{"compound": "GaAlSb2", "space_group": "Cm", "method": "r2SCAN+rVV10", "hole effective mass mh* harmonically averaged over directions [m₀]": 0.173}
{"compound": "Sn3GeSi2N8", "space_group": "Pm", "method": "DFT (PBEsol)", "remark": "doubtful", "hole effective mass mh* harmonically averaged over directions [m₀]": 2.563}
{"compound": "Li2PtP2O7", "space_group": "Imma", "method": "PBE+U", "remark": "doubtful", "hole effective mass mh* harmonically averaged over directions [m₀]": 0.738}
{"compound": "SnO", "system": "sheet, +1.2% uniaxial strain along a shortest lattice vector", "method": "DFT (PBE)", "remark": "doubtful", "hole effective mass mh* harmonically averaged over directions [m₀]": 4.693}